Calculated properties

Q: What does DFT (r2SCAN) give for Mg on Al's site next to a vacancy of O in rhombohedral LaAlO3 [R-3c] (in its lowest form at each charge) (remark: rough, as the host's stress is far from linear; not checked against measurements)?
A: The pressure dependence of the (+1/0) level above EV, d(ET − EV)/dP is -1 meV/GPa and the rate of change with pressure of EC − ET for the (+1/0) level is -5 meV/GPa.